Computed values

Q: What does HSE give for Pd2Al3Sn (Pn-3m)?
A: The vt (polycrystal) is 2.506 km/s and the ΘD (elastic) is 318.0 K.

Task: estimate the PET-OMAD-S (machine-learned potential) result for Li4Hf2ZnIn5 (I4/mmm).
Answer: vt (polycrystal) 1.771 km/s and ΘD (elastic) 222.9 K

Task: estimate the MACE-MPA-0+D3(BJ) (machine-learned potential) result for ordered Mg0.4Zn0.6Se0.6Te0.2S0.2 (Cm).
Answer: vt (polycrystal) 2.129 km/s and ΘD (elastic) 245.5 K

Q: What does PET-OMat-S (machine-learned potential) give for CaAsPN4 (Cc)?
A: The vt (polycrystal) is 3.445 km/s and the ΘD (elastic) is 482.8 K.

Task: estimate the GGA-PBEsol result for TiGe3O8 (C222).
Answer: vt (polycrystal) 3.917 km/s and ΘD (elastic) 590.7 K

Task: estimate the GGA-PBEsol result for KLiTl2O2 (Cm).
Answer: vt (polycrystal) 1.352 km/s and ΘD (elastic) 162.4 K

Q: What does PET-OMat-S (machine-learned potential) give for Mg2ZnCd3Se2Te4 (C2)?
A: The vt (polycrystal) is 1.784 km/s and the ΘD (elastic) is 187.2 K.

Q: What does r²SCAN give for ordered Ge0.2Si0.8 (Imma)?
A: The vt (polycrystal) is 4.728 km/s and the ΘD (elastic) is 567.5 K.

Q: What does GGA-PBEsol give for InAl5As4P2 (P3m1)?
A: The vt (polycrystal) is 3.183 km/s and the ΘD (elastic) is 372.3 K.

Q: What does MACE-MPA-0 (machine-learned potential) give for Ti4TaWAl6 (C2/m)?
A: The vt (polycrystal) is 3.175 km/s and the ΘD (elastic) is 420.2 K.

Task: estimate the GGA-PBEsol result for Sc2LaBiO6 (Cc).
Answer: vt (polycrystal) 3.092 km/s and ΘD (elastic) 431.1 K

Q: What does SevenNet-l3i5 (machine-learned potential) give for ScSb2Se2S2Br (C2/m)?
A: The vt (polycrystal) is 1.545 km/s and the ΘD (elastic) is 171.9 K.

Task: estimate the GGA-PBEsol result for HfZr2Co3Zn3In3 (Imm2).
Answer: vt (polycrystal) 2.127 km/s and ΘD (elastic) 284.4 K

Task: estimate the PET-MAD-S 1.6+D3(BJ) (machine-learned potential) result for ordered Cs0.2K0.4Rb0.4F (C2/m).
Answer: vt (polycrystal) 1.971 km/s and ΘD (elastic) 236.4 K

Q: What does GGA-PBEsol give for GaAl2N3 (C222)?
A: The vt (polycrystal) is 5.183 km/s and the ΘD (elastic) is 776.5 K.

Task: estimate the LDA result for CaCdH2O2F2 (Pm).
Answer: vt (polycrystal) 2.516 km/s and ΘD (elastic) 379.9 K

Task: estimate the GGA-PBEsol result for Ga2AlB2P5 (R3m).
Answer: vt (polycrystal) 4.379 km/s and ΘD (elastic) 566.5 K

Q: What does PET-MAD-S 1.6 (machine-learned potential) give for BaSr2Pb3Se5S (P1)?
A: The vt (polycrystal) is 2.102 km/s and the ΘD (elastic) is 221.9 K.

Q: What does LDA give for BiSbIn2O6 (R3)?
A: The vt (polycrystal) is 1.877 km/s and the ΘD (elastic) is 260.5 K.

Q: What does Stillinger-Weber (force field) give for Zn7Se2S4Te (Cm)?
A: The vt (polycrystal) is 2.733 km/s and the ΘD (elastic) is 324.8 K.

Task: estimate the GGA-PBEsol result for KRb2TlCl6 (R-3).
Answer: vt (polycrystal) 1.101 km/s and ΘD (elastic) 116.2 K

Q: What does GGA-PBEsol give for Hg4TeSe3 (P-43m)?
A: The vt (polycrystal) is 1.312 km/s and the ΘD (elastic) is 141.3 K.

Task: estimate the SevenNet-l3i5 (machine-learned potential) result for BaMgTeSe (Pm).
Answer: vt (polycrystal) 1.803 km/s and ΘD (elastic) 188.4 K

Task: estimate the PET-MAD-S 1.6 (machine-learned potential) result for Nb2VIr (Ama2).
Answer: vt (polycrystal) 2.762 km/s and ΘD (elastic) 365.0 K

Task: estimate the GGA-PBEsol result for CuCo5 (P-62m).
Answer: vt (polycrystal) 3.426 km/s and ΘD (elastic) 519.6 K

Task: estimate the PET-OMat-S (machine-learned potential) result for Ir4Bi3SbP4 (P1).
Answer: vt (polycrystal) 2.576 km/s and ΘD (elastic) 314.3 K

Q: What does GGA-PBEsol give for In2PbI3Cl3 (P1)?
A: The vt (polycrystal) is 0.847 km/s and the ΘD (elastic) is 86.76 K.

Task: estimate the PET-OMat-S (machine-learned potential) result for Sc6Si2GeSe3 (C2/m).
Answer: vt (polycrystal) 3.160 km/s and ΘD (elastic) 380.2 K

Task: estimate the PET-OMat-S (machine-learned potential) result for Co4Ni2Pt3 (C2/m).
Answer: vt (polycrystal) 2.689 km/s and ΘD (elastic) 382.4 K

Task: estimate the GGA-PBEsol result for Ba4Zn5Bi (C2/m).
Answer: vt (polycrystal) 1.433 km/s and ΘD (elastic) 154.5 K

Q: What does MACE-MPA-0+D3(BJ) (machine-learned potential) give for La2YScO8 (Cm)?
A: The vt (polycrystal) is 2.775 km/s and the ΘD (elastic) is 389.8 K.

Q: What does GGA-PBEsol give for ordered Ga0.4Sc0.6N (C2/m)?
A: The vt (polycrystal) is 4.929 km/s and the ΘD (elastic) is 743.2 K.